First-principles data

| formula | symmetry | case | functional | maximum change in position of a host atom [Å] |
|---|---|---|---|---|
| Ca3As2P | P-62m | neutral P vacancy, 36-atom cell | r²SCAN | 0.212 |
| KLuO2 | P63/mmc | neutral K interstitial, 32-atom cell | GGA-PBEsol | 0.449 |